Simulation summary

compound & symmetry & system & method & remark & result \\
\hline
otherwise H-covered Ge(110) & - & those unreacted Ge-H bonds that were held in place (9 per cell) around the step GeH4(g) → GeH3* + H* (at two bonded surface atoms (bare Ge and bare Ge)), 1.4 nm² cell & finite-field PBEsol & not checked against measurements; each bond is taken as a local mode & summed IR stretch intensity (before the step, E ⊥ surface) 133 km/mol \\
the gas-phase ion-pair formation e⁻ + GeMe3(dmp) → GeMe2(dmp)⁺ + CH3⁻ + e⁻ & - & dmp: 3-dimethylaminopropyl & ωB97M-V//ωB97X-D3(BJ) & not checked against measurements & 0 K thermochemical limit for the reaction 7.39 eV \\
interstitial Si near the interface of HfO2/SiO2 on Si(001) & - & 1.3 Å into the amorphous HfO2 from interface 2, the first interface of SiO2 with HfO2, bonded to 1 Hf + 3 O at charge +2, bonded to 3 O + 1 Si at charge 0, Fermi level at the VBM of Si, against Si & HISS & one site in one model; includes a wider rearrangement of the stack; its depth differs with its charge; not checked against measurements & ΔE$_{f}$, charge state +2 0.14 eV; ΔE$_{f}$, charge state +1 1.34 eV \\
slab model of the orthorhombic Pbcn Hf$_{0.5}$Zr$_{0.5}$O$_{2}$ (100) surface (free-standing, 6 cation layers) & - & indexed with a = 4.9 Å, b = 5.7 Å, c = 5.2 Å, alternating Hf/Zr planes, -3% in-plane biaxial strain, unpassivated & r2SCAN+rVV10 & not checked against measurements; it may have no barrier to the lower form; only metastable & surface stress f along the 5.05 Å cell axis (f > 0 for tension) 3.36 N/m; surface stress component perpendicular to the 5.05 Å axis (positive in tension) 8.71 N/m; magnitude of the surface stress f$_{xy}$ (x along the 5.05 Å cell edge) 3.07 N/m \\
otherwise adsorbate-free InP(110) surface & - & reaction AsHC(CH3)3* → AsH* + H* + CH2C(CH3)2(g) (β-hydride elimination; the group's β H atom goes to a surface P atom that is bonded to its site) at two bonded surface atoms (In-AsHC(CH3)3 and P-H), surface supercell of 1.47 nm² & transition-state theory on HSE06-D3(BJ)//r2SCAN+rVV10 & not checked against measurements; a lower path may exist & log10 of k in 1/s for the activated step at a temperature of 400 °C -5.6; log10 of k in 1/s for the activated step at a temperature of 550 °C -1.9; log10 of k in 1/s for the activated step at a temperature of 700 °C 0.7 \\
HfO2 & Pca21 & La on Hf's site next to N on O's site, in its lowest form at each charge & HSE06 & not checked against measurements & V$_{rel}$ (q = +2, E$_{F}$ = VBM) 15.8 Å^3; ΔV$_{rel}$ (q = +2, E$_{F}$ = E$_{C}$) 18.6 Å^3; change in formation energy per unit tensile biaxial strain in the (001) plane for charge state +2 with the Fermi level at the valence band maximum -209 meV/%; ∂E$_{form}$/∂ε for [100] uniaxial loading with free lateral relaxation, tensile strain positive, charge +2, Fermi energy at the VBM -128 meV/% \\
GaN (gallium nitride) & - & Cd incorporated on the Ga sublattice adjacent to Cd incorporated on the Ga sublattice, charge -1, spin 1/2, about Cs symmetry, nucleus: Cd with 4 N at 2.15 to 2.19 Å, part of the defect, 2.19 Å from the atom with the most spin, the lower in isotropic coupling's size of 2 such & HSE06 & the isotropic part lacks core polarization & smallest-magnitude eigenvalue of the ¹¹¹Cd hyperfine tensor A 195 MHz; middle-magnitude eigenvalue of the ¹¹¹Cd hyperfine tensor A 276 MHz; principal component of the ¹¹¹Cd A tensor largest in absolute value 277 MHz \\
N_O near the a-HfO$_{2}$/a-In$_{3}$GaZn$_{2}$O$_{8}$ interface & - & 0.5 Å into the amorphous HfO2 from interface 1, at a site bonded to 2 Hf + 1 In + 1 Zn, Fermi level at the VBM of amorphous In3GaZn2O8, against N2 molecules and O2 molecules & r²SCAN & one site in one model; includes a wider rearrangement of the stack; not converged with the cell's size; not checked against measurements & ΔE$_{f}$, charge state +5 2.79 eV; ΔE$_{f}$, charge state +4 3.10 eV; ΔE$_{f}$, charge state +3 4.07 eV \\
the reaction HCOOH* + O* → HCOO* + OH* on Ru(0001) precovered with 5.9 O per nm² & - & 1.02 nm² cell & harmonic transition-state theory on r2SCAN+rVV10//rev-vdW-DF2 & the same calculation in rev-vdW-DF2 missed its lab check on clean surfaces' barriers & log10 of the forward reaction rate per site in s⁻¹ at unit coverages and 200 °C 10.7; log10 of the forward reaction rate per site in s⁻¹ at unit coverages and 300 °C 11.1; log10 of the forward reaction rate per site in s⁻¹ at unit coverages and 400 °C 11.4; log10 of the site-normalized backward rate constant in s⁻¹ at unit coverages, 300 °C 8.6 \\
the reaction CH3CH2CH3* → CH3CH2CH2* + H* on Al-terminated D023-ZrAl3(110) & - & - & harmonic transition-state theory on RPBE//rev-vdW-DF2 & - & log10 of the site-normalized backward rate constant in s⁻¹ at unit coverages, 300 °C 3.0; log₁₀ of the surface reaction probability per collision from the gas phase at 300 °C -16.8 \\
TiAl (titanium aluminide) & P4/mmm & free-standing 1.83 nm thick (110) film, 13 atomic monolayers, Al termination top and bottom, 4-atom cell indexing & PBEsol on rescaled r2SCAN geometries & this method missed its lab check on elements' work functions & WF 4.18 eV \\
short-circuited SrMoO$_{3}$(001)/wurtzite GaN(0001)/SrMoO$_{3}$(001) capacitor with MoO$_{2}$-terminated electrodes & - & 8-cation-layer film, SrMoO$_{3}$ (cubic perovskite) strained to the film lattice, abrupt monodomain model & spin-polarized r2SCAN+rVV10 on geometries relaxed without spin & the same calculation in r2SCAN+rVV10 missed its lab check; a band edge is near the Fermi level in r2SCAN+rVV10, so carriers may spill into the film; includes any change in the interface's bonding & change in electron Schottky barrier height on polarization reversal (P away from minus toward the electrode) 1.22 eV \\
β-Si$_{3}$N$_{4}$(0001) (6.0 OH/nm², 6.0 NH/nm²) & - & ordered monolayer of the silanetriol C12H25F3O3Si (O-H* + R-Si(OH)3 → O-Si(OH)2R* + H2O, R = 12,12,12-trifluorododecyl) & optB88-vdW on rev-vdW-DF2 geometries & this kind of calculation missed its lab check; the silanes aren't cross-linked & packing density with the lower energy per molecule (2 vs. 4) 2.00 molecules/nm² \\
Ta$_{2}$N (ditantalum nitride) & P$\bar{3}$1m & interstitial He (He$_{\mathrm{i}}$) diffusion & PBEsol on rescaled r2SCAN geometries & not checked against measurements; reaching this path from the most stable site may cost more & 3D migration energy barrier E$_{m}$ without zero-point correction 0.68 eV; activation energy for three-dimensional migration including r2SCAN zero-point energy 0.66 eV \\
near-interface regular Si–O bond, a-Al$_{2}$O$_{3}$ on a-SiO$_{2}$ & - & 0.4 Å into the amorphous Al2O3 from interface 1, total charge 0, reaction: Si-O + H2O → Si-OH + H-O & r2SCAN+rVV10 + transition-state theory with a kT/h prefactor & one path at one site in one model; not checked against measurements & log10 of the forward rate constant (s⁻¹) from the ZPE-corrected barrier at 125 °C -20.2; log10 of the forward rate constant (s⁻¹) from the ZPE-corrected barrier at 400 °C -6.5; decadic logarithm of the ZPVE-corrected rate constant of the reverse reaction in s⁻¹ at 125 °C -10.4; decadic logarithm of the ZPVE-corrected rate constant of the reverse reaction in s⁻¹ at 400 °C -0.6 \\
Ga-doped wurtzite ZnO with Ga on 12.5% of cation sites and charge-compensating vacancies on 6.25% of cation sites & - & stress-free, one Zn$_{39}$Ga$_{6}$O$_{48}$ SQS, homogeneous ferroelectric reversal along the path through the layered-hexagonal nonpolar reference & GGA-PBEsol & - & spontaneous polarization P$_{s}$ (half the switched charge along c) 80.6 μC/cm2 \\
HfO$_{2}$ on InGaZnO$_{4}$ (both amorphous) & - & Ga atom (bonded to 4 O at 1.82 to 1.92 Å; 3.4 Å from the defect's centre; 4.1 Å into the amorphous InGaZnO4 from the interface) at an O vacancy (charge +2; 2.4 Å into the amorphous InGaZnO4 from the interface) in a stack & PBEsol ΔSCF on HSE06 geometries & atoms' shifts narrowly missed their lab check; one small model of the interface; includes a wider rearrangement of the stack; atoms move off their sites & ΔE$_{B}$(Ga 2p) relative to the same atom in the defect-free system 0.48 eV; initial-state contribution to the Ga 2p core-level shift relative to the same atom without the defect 0.48 eV; final-state relaxation contribution to the Ga 2p BE shift vs. the same atom with no defect 0.00 eV \\
amorphous Si$_{2}$N$_{2}$O terminated with 1.7 NH$_{2}$, 3.4 OH and 3.4 NH groups per nm² & - & etch step (*NH)2(*O)Si(OH) + H2O(g) → (*NH)2Si(OH)2 + *OH (H2O breaking the Si-O back bond), cleavage of the 1.66 Å bond of the Si initially coordinated by O at 1.62 and 1.66 Å and N at 1.70 and 1.73 Å, cell area 1.18 nm² & r2SCAN+rVV10 & one patch of a glass that a learned potential made; one site of one small amorphous model; the surface is metastable, as it has a lower form & zero-point energy correction to the barrier relative to the adsorbed reactant -0.07 eV; zero-point energy difference, transition state minus isolated reactants 0.02 eV; ZPE correction to E$_{ads}$ (before reaction) 0.09 eV \\
amorphous InGaZnO$_{4}$ surface with 6.9 OH groups per nm² & - & band of the O-H stretch of hydrogen-bonded OH bonded to Ga and In (one mode per cell) at the reacting site before the step O-H* + WF6 → O-WF5* + HF, simulation cell of 1.2 nm² & r2SCAN+rVV10 & such values missed their lab check in r2SCAN+rVV10; one small patch, and a learned potential made the glass & harmonic frequency ω 3369 cm⁻¹; harmonic frequency with H replaced by D 2458 cm⁻¹ \\
bond cleavage in SiH$_{2}$Cl$_{2}$* yielding SiH$_{2}$Cl* and Cl* on the Co/Si-terminated (100) facet of CoSi decorated with Si adatoms at 13.7 nm⁻² & - & A = 1.17 nm² & RPBE//rev-vdW-DF2 & - & E$_{TS}$ − E(separately adsorbed products) 2.04 eV; apparent activation barrier, referenced to the gas-phase reactant 0.97 eV \\
cubic diamond (carbon) & - & Cr on a lattice site, q = -1, 1 unpaired spin & HSE06 & rough, as its electronic state depends on the k-points & minimum principal value of the onsite force-constant tensor Φ$_{ii}$ of the chromium atom 40.2 eV/Å²; middle eigenvalue of the on-site force-constant matrix of Cr 40.2 eV/Å²; largest eigenvalue of the on-site force-constant matrix of Cr 44.1 eV/Å² \\
monoclinic ZrO2 & P21/c & Hf on Zr's site next to Ta on Zr's site, charge 0, spin 1/2, about C1 symmetry & HSE06 & - & total net spin on hafnium atoms 0.00 electrons; total net spin on oxygen atoms 0.24 electrons; total net spin on tantalum atoms 0.66 electrons; total net spin on zirconium atoms 0.10 electrons \\
amorphous gallium zinc oxide (2:1 Ga:Zn) with one O replaced by N & - & at an O site with original bond lengths of 1.83 and 1.84 Å (Ga–O) and 2.02 Å (Zn–O), E$_{F}$ at the CBM, relative to ½N$_{2}$ and ½O$_{2}$ & HSE06 & a learned potential made the glass; not checked against measurements, and a related check on crystals missed; one site in one model & ΔE$_{f}$ (charge +1) 6.53 eV; ΔE$_{f}$ (charge -1) 3.84 eV \\
a-In-Ga-O (cation ratio In:Ga = 1:5) & - & O atom (neighbours Ga at 1.83 Å (which has 3 O), Ga at 1.90 Å (4 O), In at 2.15 Å (5 O); 3.0 Å from the defect) at an O vacancy holding one H (charge +1; as H on metal; the missing O was bonded to 3 Ga; nearest metals Ga at 1.9 Å, Ga at 2.2 Å, Ga at 2.5 Å, Ga at 3.4 Å and Ga at 3.4 Å) & r²SCAN & not checked against measurements; a learned potential made the glass; includes a lasting rearrangement of the glass; without the cell's charged background, about 0.2 eV higher per unit of positive charge; with the core hole its sign may differ & ΔE$_{B}$(O 1s, initial state) with respect to the pristine-film O average -0.19 eV; defect-induced initial-state shift in the O 1s binding energy of the same atom 0.66 eV \\
gas-phase reaction Ru(dmbd)(CO)2 + Si(OH)(NH2)3 → RuH(OSi(NH2)3)(dmbd)(CO)2 & - & second reactant: a molecular model of a silanol on nitride; surface modeled: silicon nitride; dmbd: 2,3-dimethylbutadiene & ωB97X-D3(BJ) & the new group bends back onto the metal, which a surface may not allow & ZPE contribution to the enthalpy of reaction 5.4 kJ mol⁻¹ \\
reaction Ir(CO)2* → Ir(CO)* + CO* on Si-terminated IrSi(011) (axes b < a < c) precovered with 15.3 Si per nm² & - & A = 1.57 nm² & optB88-vdW//rev-vdW-DF2 & the same calculation in rev-vdW-DF2 missed its lab check on clean surfaces' barriers; the barrier may be too high, as the path starts above the reactants' lowest state; the surface itself rearranges; the layer is metastable; the clean surface was searched harder than the layer & change in apparent activation energy relative to the clean surface, both measured from the gas phase -0.66 eV \\
anatase titanium dioxide & I4$_{1}$/amd & N incorporated on the O sublattice adjacent to Y incorporated on the Ti sublattice, ground-state structure at each charge state q & r²SCAN & the supercell may bias an open shell's anisotropy; not checked against measurements & change in formation energy per unit tensile biaxial strain in the (001) plane for charge state +1 with the Fermi level at the valence band maximum -122 meV/%; rate of change of the formation energy with uniaxial-stress tensile strain along [100], q = +1, Fermi energy at the valence band edge, lowest value over orientations -63 meV/%; strain coefficient of the formation energy (tension positive) for uniaxial loading along [100] with free lateral relaxation, most positive over orientations, charge +1, Fermi level at E$_{V}$ -36 meV/% \\
bare TiN (100) substrate & - & N atom (in C4H10N; bonded to 2 C, and to Ti of the surface) of the adsorbed product of the step SiH2(NEt2)2 → SiH2(NEt2)* + NEt2*, coverage = 0.86/nm2 & r2SCAN+rVV10 & the program warned about the relaxation's electronic state; the product may have lower forms & shortest N–C bond length 1.44 angstrom; maximum N–C bond length 1.45 angstrom; distance from adsorbate N to the bonded surface Ti atom 1.98 angstrom; z coordinate relative to the highest non-hydrogen atom of the slab without adsorbate 2.1 angstrom \\
3C-silicon carbide & F$\bar{4}$3m & Al incorporated on the Si sublattice adjacent to antisite C on the Si sublattice, ground-state structure at each charge state q & HSE06 & a charge isn't stable at this strain; not checked against measurements & ΔE$_{form}$ at ε$_{vol}$ = -1.5% (hydrostatic), q = +1, E$_{F}$ at VBM -64 meV; strain-induced change in formation energy of the defect in charge state +1 with the Fermi level at the valence band maximum, most favourable orientation, (001) biaxial strain of -2% -115 meV; strain-induced change in formation energy of the defect in charge state +1 with the Fermi level at the valence band maximum, most favourable orientation, (001) biaxial strain of +2% 193 meV; change in defect formation energy at -1% strain under uniaxial stress along [110] for charge state +1, most favorable orientation, Fermi level at the VBM 10 meV \\
intermetallic WPt$_{2}$ & Immm & (100) single crystal, in-plane transport perpendicular to [010], fully diffuse surface scattering (p = 0) & r2SCAN + a Boltzmann size-effect model & not checked against measurements; its bulk resistivity comes from a calculation that missed its lab check & resistivity of a 5 nm wide square wire at 295 K 86.3 μΩ cm; resistivity of a 10 nm wide square wire at 295 K 62.0 μΩ cm; resistivity of a 20 nm wide square wire at 295 K 49.6 μΩ cm \\
otherwise H-covered Si(110) & - & band of the Si-H stretch of SiH bonded to Ge and two Si (one mode per cell) at the reacting site after the step PH3(g) → PH2* + H* (at two bonded surface atoms (bare Ge and bare Ge)), 1.3 nm² cell & GGA-PBEsol & the product may have lower forms & harmonic frequency ω 2080 cm⁻¹ \\
a-In-Ga-O (cation ratio In:Ga = 2:1) & - & O atom (neighbours In at 2.04 Å (which has 5 O), In at 2.15 Å (6 O), In at 2.31 Å (6 O)), melt-quench model no. 3, without defects, 1 eV smearing, energy calibration from the experimental ZnO peak position & r2SCAN with half a core hole & not checked against measurements; a learned potential made the glass & σ$_{peak}$ (O K-edge absorption, 1st of 3 peaks) 1.24 Mb; oxygen K-edge photoabsorption cross section at peak 2 of 3 0.80 Mb; O K-edge absorption cross section at the 3rd of 3 peaks 0.79 Mb \\